DFT results

When an O atom (of a hydroxyl; neighbours Ga at 1.93 Å (which has 4 O), In at 2.25 Å (5 O), Zn at 2.27 Å (4 O); H at 1.018 Å; 1.02 Å from the defect) at interstitial H (charge -1; as a hydroxyl; nearest metals Zn at 2.4 Å, Ga at 2.5 Å, In at 2.6 Å, In at 2.7 Å and Zn at 3.0 Å) in a-InGaZnO4 obtained at a quenching rate of 3 K ps⁻¹ is calculated with r2SCAN ΔSCF (remark: a learned potential made the glass; it may ionize in a larger cell; metals trap two of the electrons, and in HSE06 such forms are almost never as stable as charge +1; includes a lasting rearrangement of the glass; without the cell's charged background, about 0.2 eV higher per unit of positive charge), the O 1s binding energy relative to the average for oxygen in the defect-free film is 1.40 eV.
When an O atom (in C4H11OSi; bonded to C and Si; accepting an H bond from O) of the adsorbed product of the step O-H* + SiMe3(OEt) → O-SiMe2(OEt)* + CH4 on amorphous SiO2 with a surface OH density of 4.1 nm⁻² (adsorbed at a surface density of 0.69 × 10¹⁴ per cm²) is calculated with PBEsol ΔSCF on r2SCAN+rVV10 geometries (remark: not checked against measurements; one small patch, and a learned potential made the glass; the surface is metastable, as it has a lower form; the product may have lower forms), the core-level O 1s binding-energy shift (relative to O bonded to C and Si in gaseous SiMe3(OEt)) is 0.59 eV.
We ran r2SCAN ΔSCF on a pair made of Mg substituting for Zr and a vacant O site in monoclinic ZrO2 (charge 0, on the O site with 3 Zr at 2.05 to 2.16 Å, atom: O with 3 Zr at 2.10 to 2.23 Å and 1 Mg at 2.23 Å, 2.2 Å from the defect) (remark: such values missed their lab check) and found that its O 1s BE shift referenced to the same crystallographic site in the pristine host is -0.51 eV, its O 1s core-level shift with respect to the site-averaged pristine bulk value is -0.28 eV, its initial-state term of ΔE_B(O 1s) (defective minus perfect crystal, same site) is -0.54 eV and its final-state contribution to the O 1s core-level shift relative to the same site in the perfect crystal is 0.03 eV.
When interstitial O in zinc-blende GaAs [F-43m] (charge -2, atom: O with 4 Ga at 2.06 Å, part of the defect) is calculated with PBEsol ΔSCF on r2SCAN geometries (remark: such values missed their lab check; one k-point can split like atoms by about 0.3 eV; less sure, as charge may have moved towards the hole), the O 1s core-level binding energy shift relative to substitutional O on the As site in charge state +1 is -2.12 eV.
When Sr on Hf's site in monoclinic HfO2 [P21/c] (charge -2, atom: O with 2 Hf at 1.95 to 2.04 Å and 1 Sr at 2.29 Å, 2.3 Å from the defect) is calculated with HSE06 ΔSCF on r2SCAN geometries (remark: such values missed their lab check), the O 1s BE shift referenced to the same crystallographic site in the pristine host is -1.10 eV and the O 1s core-level shift with respect to the site-averaged pristine bulk value is -1.36 eV.
We ran PBEsol ΔSCF on HSE06 geometries on an O atom (bonded to 3 Al at 1.73 to 1.94 Å; 2.5 Å from the defect's centre; 5.1 Å into the amorphous Al2O3 from the interface) at an O vacancy (charge +2; 5.1 Å into the amorphous Al2O3 from the interface) in a stack of amorphous Al2O3 on amorphous InGaZnO4 (remark: atoms' shifts narrowly missed their lab check; one small model of the interface; includes a wider rearrangement of the stack; the band offset between the layers probably has the wrong sign) and found that its O 1s XPS peak shift toward higher binding energy from the average position inside the amorphous InGaZnO4 before the defect is introduced is 0.83 eV, its O 1s core-level shift in the initial-state approximation, relative to the average for atoms inside the amorphous InGaZnO4 in the absence of the defect is -0.47 eV and its O 1s CLS, screening part (ref. mean line inside defect-free a-InGaZnO4) is 1.30 eV.
We ran PBEsol ΔSCF on HSE06 geometries on an O atom (bonded to 2 Al at 1.77 to 1.90 Å and 1 Ga at 1.86 Å; 0.4 Å into the amorphous Al2O3 from the interface) in a stack of a-Al2O3 on a-InGaZn4O7 (remark: atoms' shifts narrowly missed their lab check; one small model of the interface; includes this model's interface dipole) and found that its O 1s BE shift (reference: mean peak position inside the amorphous InGaZn4O7 film) is 1.13 eV, its O 1s binding-energy shift in the initial-state approximation, referenced to the mean line inside the amorphous InGaZn4O7 layer is 0.12 eV and its final-state part of the O 1s CLS (vs. a-InGaZn4O7 interior mean) is 1.01 eV.
When the O atom (of those within 4 Å) whose 1s level changes most at an O vacancy (charge +2) in amorphous ternary oxide containing indium and gallium in a mole ratio of 1 to 1 is calculated with r2SCAN ΔSCF (remark: not checked against measurements; a learned potential made the glass; without the cell's charged background, about 0.2 eV higher per unit of positive charge; some sites include a lasting rearrangement of the glass), the average O 1s binding energy shift of 16 sites with respect to the O average in the defect-free film is 0.30 eV, the O 1s core-level binding energy shift relative to the O average in the defect-free film (minimum over 16 sites) is -0.83 eV, the ΔBE(O 1s) relative to the O mean in the defect-free film (max of 16 sites) is 1.06 eV, the mean O 1s binding-energy shift of the 4 sites coordinated by 2 In and 1 Ga, referenced to the mean for O in the defect-free film is 0.27 eV and the mean O 1s binding-energy shift of the 6 sites coordinated by 1 In and 2 Ga, referenced to the mean for O in the defect-free film is 0.18 eV.